{"compound": "HfSi2", "space_group": "Cmcm", "system": "free-standing [100] NW (diameter 0.92 nm), wire stoichiometry Hf5Si10, 15 atoms in the 1D unit cell", "method": "RPBE on rescaled r²SCAN geometries", "remark": "partly reconstructed from the ideal cut; its moments gain little, and may vanish with more k-points", "largest atomic magnetic moment [μB]": 0.12, "lowest atomic magnetic moment (negative if opposed to the largest) [μB]": 0.00, "net sum of the atomic magnetic moments (per 15-atom cell) [μB]": 0.37}
{"compound": "Br transfer from adsorbed SiBr2CH3 to the Si/Ti-terminated C54-TiSi2(131) surface (unit cell with a < b < c) to give SiBrCH3* and Br*", "method": "harmonic transition-state theory on r²SCAN+rVV10//rev-vdW-DF2", "remark": "the same calculation in rev-vdW-DF2 missed its lab check on barriers", "log10 of the forward rate constant in s⁻¹ (200 °C)": 12.2, "log10 of the forward rate constant in s⁻¹ (300 °C)": 12.3, "log10 of the forward rate constant in s⁻¹ (400 °C)": 12.3, "log10 of the backward rate constant in s⁻¹ (300 °C, per site at unit coverages)": 8.6}
{"compound": "unsupported 8-cation-layer Hf0.5Zr0.5O2 (100) slab cleaved from the tetragonal P42/nmc phase", "system": "bare slab biaxially strained by -3%, Hf and Zr on alternating cation planes, indices based on a 3.6 × 3.6 × 5.2 Å unit cell", "method": "r²SCAN+rVV10", "remark": "not checked against measurements; the film left that phase as it relaxed, and what it became depends on the search", "magnitude of the difference between its faces' vacuum levels [eV]": 0.00}
{"compound": "ligand-dissociation step Rh(cyclo[CCHCHCHCH])* ⟶ Rh* + cyclo[CCHCHCHCH]* at the Rh(100) surface", "method": "optB88-vdW//rev-vdW-DF2", "remark": "this method puts whole depositions too far uphill; an adsorbate's ring lies on the surface, and has nearly left its metal", "reaction energy (each species adsorbed separately) [eV]": 0.43}
{"compound": "beta-Ga2O3", "space_group": "C2/m", "system": "In on Ga's site next to Zn on Ga's site, charge 0, spin 1/2, on the Ga site with 4 O at a mean 1.84 Å and the Ga site with 6 O at a mean 2.00 Å, about Cs symmetry, nucleus: Zn with 4 O at 1.88 to 2.02 Å, part of the defect, 2.02 Å from the atom with the most spin", "method": "DFT-HSE06", "remark": "the isotropic part lacks core polarization", "isotropic ⁶⁷Zn hyperfine coupling a [MHz]": -19.8, "axial ⁶⁷Zn hyperfine coupling b (A∥ = a + 2b) [MHz]": 3.26}
{"compound": "Si", "system": "substitutional zinc impurity next to cobalt at an interstitial site, total spin moment of 1 μB in the 0 charge state and 2 μB in the -1 charge state", "method": "HISS", "remark": "the spin is unsure; such values missed their lab check", "relaxation energy (charge 0, from the geometry of charge -1) [eV]": 0.15, "Huang Rhys factor (charge 0, from the geometry of charge -1)": 7.4, "effective phonon energy (charge 0, along the 0/-1 configuration coordinate) [meV]": 20, "relaxation energy (charge -1, from the geometry of charge 0) [eV]": 0.18, "Huang Rhys factor (charge -1, from the geometry of charge 0)": 7.2, "effective phonon energy (charge -1, along the 0/-1 configuration coordinate) [meV]": 25}
{"compound": "intergranular diffusion of manganese along the Σ3(112)[1-10] symmetrical tilt boundary of bcc molybdenum", "method": "DFT-r2SCAN", "remark": "this method missed its lab check", "activation energy including any defect formation (along [1-10]) [eV]": 4.06, "activation energy including any defect formation (along [11-1]) [eV]": 3.94, "activation energy in the easiest direction minus the bulk's [eV]": -0.42, "activation energy in the easiest direction minus the bulk's, plus the segregation energy [eV]": -0.50}
{"compound": "gas-phase dissociative ionization e⁻ + Mo(PhEt) → Mo + PhEt⁺ + 2 e⁻", "system": "PhEt: ethylbenzene", "method": "CCSD(T)//ωB97X-D3(BJ)", "remark": "not checked against measurements; a large triples correction", "thermochemical threshold energy at 0 K [eV]": 10.13}
{"compound": "a-InGaO (In:Ga = 1:2)", "system": "O atom (bonded to 2 In and 1 Ga; 4.00 Å from the defect) at an O vacancy (charge +2; the missing O was bonded to 2 In and 1 Ga; nearest metals In at 1.6 Å, Ga at 2.6 Å, In at 2.6 Å, Ga at 3.1 Å and Ga at 3.6 Å)", "method": "HSE06 on r²SCAN geometries", "remark": "such values missed their lab check; a learned potential made the glass; includes a lasting rearrangement of the glass", "quadrupole coupling C_Q of ¹⁷O [MHz]": 4.53}
{"compound": "encounter complex in the gas-phase protolytic reaction of InF3 with HBr yielding InBrF2 and HF", "system": "singlet spin state", "method": "ωB97M-V//ωB97X-D3(BJ)", "remark": "not checked against measurements", "enthalpy at 298 K relative to the separated reactants [kJ/mol]": -48.5}
{"compound": "low quartz (SiO2)", "system": "substitutional aluminum impurity at the silicon site next to lithium at an interstitial site, charge +1, spin 1/2, about C1 symmetry, nucleus: O with 2 Si at 1.59 to 1.64 Å, 2.58 Å from the atom with the most spin", "method": "DFT-HSE06", "remark": "HSE06, which gave the structure, may spread the hole too far", "principal ¹⁷O hyperfine value (smallest in size) [MHz]": 6.14, "principal ¹⁷O hyperfine value (middle in size) [MHz]": 6.41, "principal ¹⁷O hyperfine value (largest in size) [MHz]": -18.1, "core-polarization part of the isotropic ¹⁷O hyperfine coupling [MHz]": 6.57}
{"compound": "rutile GeO2 (P42/mnm) doped with Ce on 4.17% of the Ge sites (1.5×10²¹ cm⁻³)", "system": "neutral dopants repeated periodically, r2SCAN lattice constants of the undoped host, site symmetry mmm (D_2h), SOC neglected", "method": "TASK on r²SCAN geometries", "remark": "not checked against measurements; another form is close in energy, and other methods may prefer it", "shift of the valence band edge on doping (aligned at the host's cores) [eV]": 0.005, "spectral weight kept by the valence band edge [%]": 95, "share of the valence band edge on Ce [%]": 0.0, "shift of the conduction band edge on doping (aligned at the host's cores) [eV]": 0.264, "spectral weight kept by the conduction band edge [%]": 89, "share of the conduction band edge on Ce [%]": 0.2}
{"compound": "gas-phase dissociation Mo(NtBu)(NH2) → Mo(NH2) + NtBu", "method": "CCSD(T)//ωB97X-D3(BJ)", "remark": "not checked against measurements; a large triples correction; a structure keeps a stray imaginary mode", "bond dissociation energy at 0 K [eV]": 4.99}
{"compound": "a-In–Ga–Zn–O with cation ratio In:Ga:Zn = 3:2:1", "system": "O atom (bonded to 3 In; 3.69 Å from the defect) at an O vacancy holding one H (charge +1; as H on metal; the missing O was bonded to 2 In, 1 Ga and 1 Zn; nearest metals Ga at 1.9 Å, Zn at 2.1 Å, In at 2.3 Å, In at 2.7 Å and In at 3.2 Å)", "method": "DFT-r2SCAN", "remark": "such values missed their lab check; a learned potential made the glass", "quadrupole coupling C_Q of ¹⁷O [MHz]": 5.16, "field-gradient asymmetry η": 0.45}
{"compound": "AlN", "system": "substitutional chromium impurity at the aluminum site, charge +2, spin 1/2, about Cs symmetry, nucleus: N with 1 Cr at 1.80 Å and 3 Al at 1.97 to 1.99 Å, 1.8 Å from the atom with the most spin, mean of 2 alike", "method": "DFT-HSE06", "isotropic ¹⁴N hyperfine coupling a [MHz]": -4.65, "axial ¹⁴N hyperfine coupling b (A∥ = a + 2b) [MHz]": 2.61, "quadrupole coupling eQVzz/h of ¹⁴N [MHz]": -1.00, "field-gradient asymmetry η": 0.67, "net spin on the atom (in its Voronoi cell) [electrons]": -0.024, "net s spin on the atom (in its PAW sphere) [electrons]": -0.002}
{"compound": "adsorbate-free Al(111)", "system": "band of the symmetric N-C stretch of CH3 bonded to N (mixed with the rock of CH3 bonded to N; one mode per cell) at the reacting site after the step SiMe3(NMe2) → SiMe3* + NMe2*, computational cell 1.1 nm² in area", "method": "DFT-PBEsol", "remark": "the product may have lower forms", "mean length of the stretching bonds [Å]": 1.443}
{"compound": "clean α-Al2O3(1-102) surface", "system": "Cl atom (bonded to Al of the surface) of reacted SiMe3Cl (split into C3H9Si (on O) and Cl (on Al)), at a coverage of 0.82/nm²", "method": "PBEsol ΔSCF on r²SCAN+rVV10 geometries", "remark": "its lab check passed, but had no case like this; other products may be lower", "core-level Cl 2p3/2 binding energy (from the vacuum level of the adsorbate-free surface, calibrated to one measured line) [eV]": 203.10}
{"compound": "H interstitial near the HfO2/GaN(0001) interface", "system": "0.1 Å from interface 2 toward the GaN bulk, N-polar GaN(000-1) in contact with HfO2, +1 charge state bonded to 1 N, -1 charge state bonded to 3 Hf", "method": "DFT-HSE06", "remark": "one site in one model; shallow levels aren't counted; includes a wider rearrangement of the stack", "stable charge with the Fermi level at the VBM of GaN [e]": 1, "stable charge with the Fermi level at the CBM of GaN [e]": -1}
{"compound": "vapor-phase ligand-exchange reaction of Sb(N(CH3)2)3 with SiH2Cl2 to Sb(N(CH3)2)2Cl + SiH2ClN(CH3)2", "method": "ωB97X-D3(BJ)", "reaction entropy at 298 K and 1 bar [J/(mol K)]": 19.1, "zero-point contribution to the reaction enthalpy [kJ/mol]": 2.6}
{"compound": "ordered In0.25Al0.75P", "space_group": "P-43m", "system": "substitutional manganese impurity at the aluminum site, ordered compound, μ_i set to the pure elements", "method": "DFT-HSE06", "remark": "a hybrid suits this metal reservoir poorly; not checked against measurements", "formation energy with Fermi level in mid gap [eV]": 0.47, "most stable charge with Fermi level in mid gap [e]": -1, "formation energy with Fermi level at valence band top (charge +1) [eV]": 0.94, "formation energy with Fermi level at valence band top (charge 0) [eV]": 1.14, "formation energy with Fermi level at valence band top (charge -1) [eV]": 1.68}
{"compound": "interstitial silicon near the interface of SiO2 on Si3N4", "system": "1.8 Å into the amorphous SiO2 from interface 1, bonded to 1 N + 2 O + 1 Si at charge +2, bonded to 2 O + 2 Si at charge 0, Fermi level at the VBM of amorphous Si3N4, against Si", "method": "HISS", "remark": "one site in one model; includes a wider rearrangement of the stack; the defect moves or rebonds away from this site; not converged with the cell's size; not checked against measurements", "formation energy (charge +2) [eV]": -2.22}
{"compound": "P42/nmc tetragonal Hf0.5Zr0.5O2, Ba on 6.25% of cation sites, compensating O vacancies on 3.12% of O sites", "system": "coherent with the (111) plane of the polar phase at 0% biaxial strain, in its own most stable orientation, one SQS supercell (Hf15Zr15Ba2O62)", "method": "r²SCAN+rVV10", "remark": "the tetragonal cell is distorted, and is tetragonal only on average", "effective coordination number of Ba": 7.3, "mean bond length of Ba [Å]": 2.608, "effective coordination number of Hf": 6.6, "mean bond length of Hf [Å]": 2.133, "effective coordination number of Zr": 6.7, "mean bond length of Zr [Å]": 2.155}
{"compound": "reaction W((CH3)3CN)2(N(CH3)2)2(g) + 24 N2O(g) → W(s) + 12 CO2(g) + 15 H2(g) + 26 N2(g)", "method": "optB88-vdW//rev-vdW-DF2", "remark": "this method missed its lab check, putting depositions too far uphill", "electronic reaction energy [eV]": -50.06, "reaction free energy with each gas at 1 bar (200 °C) [eV]": -72.21, "reaction free energy with each gas at 1 bar (300 °C) [eV]": -75.97, "reaction free energy with each gas at 1 bar (400 °C) [eV]": -79.82}
{"compound": "monoclinic HfO2", "space_group": "P21/c", "system": "C on O's site next to interstitial Li, charge 0, spin 1/2, on the O site with 4 Hf at a mean 2.20 Å, about C1 symmetry, nucleus: O with 4 Hf at 2.12 to 2.28 Å, 2.72 Å from the atom with the most spin", "method": "DFT-HSE06", "isotropic ¹⁷O hyperfine coupling a [MHz]": -12.3, "axial ¹⁷O hyperfine coupling b (A∥ = a + 2b) [MHz]": -3.90, "quadrupole coupling eQVzz/h of ¹⁷O [MHz]": 0.72, "field-gradient asymmetry η": 0.43, "net spin on the atom (in its Voronoi cell) [electrons]": 0.025, "net s spin on the atom (in its PAW sphere) [electrons]": 0.002}